[HSE06] Pt3Ni5 (space group I-4m2) (remark: doubtful: the cell isn't fully relaxed): energy of formation = -0.27 eV per atom
[PBEsol] Fe5Ni6Si (space group C2/m): energy of formation = -0.16 eV per atom
[vdW-DF3-opt1] ZrGe (space group Pnma) (remark: doubtful: it includes the strain energy of another functional's geometry): energy of formation = -0.87 eV per atom
[optB88-vdW] Mo6Co7 (space group R-3m) (remark: doubtful: it includes the strain energy of another functional's geometry): energy of formation = -0.04 eV per atom
[vdW-DF-cx] ScPt5 (space group P6/mmm): energy of formation = -0.43 eV per atom
[r2SCAN] Zn5MnPt6 (space group Immm) (remark: not the ground state): energy of formation = -0.65 eV per atom
[GAM] CaPdGa (space group P21/c) (remark: doubtful: it includes the strain energy of another functional's geometry): energy of formation = -0.47 eV per atom
[optB86b-vdW] Al4MnCu (space group P4/mmm) (remark: doubtful: it includes the strain energy of another functional's geometry): energy of formation = -0.19 eV per atom
[OFR2] Ni6IrCo (space group P4/mmm) (remark: doubtful: it includes the strain energy of another functional's geometry): energy of formation = 0.05 eV per atom
[PET-OMat-S (machine-learned potential)] Rh7Zn (space group Fm-3m): energy of formation = -0.08 eV per atom
[MACE-MPA-0 (machine-learned potential)] TiMnAu6 (space group P4/mmm): energy of formation = -0.09 eV per atom
[HSE06] ordered Pb2Se2.5S0.5 (space group C2/m) (remark: doubtful: it includes the strain energy of another functional's geometry): energy of formation = -0.28 eV per atom
[PBEsol] FeB-type HfSi: energy of formation = -0.90 eV per atom [experiment: formation enthalpy = -34 kcal/mol, or -0.737 eV/atom (298 K, listed as formation energy)]
[optPBE-vdW] TiAu2Ag6 (space group C2/m) (remark: doubtful: it includes the strain energy of another functional's geometry): energy of formation = -0.03 eV per atom
[r2SCAN+rVV10] NbMoTi4Si2C8 (space group Pm) (remark: doubtful: it includes the strain energy of another functional's geometry): energy of formation = -0.13 eV per atom
[r2SCAN+rVV10] Pt7Ge2Si2 (space group P3m1) (remark: doubtful: it includes the strain energy of another functional's geometry): energy of formation = -0.36 eV per atom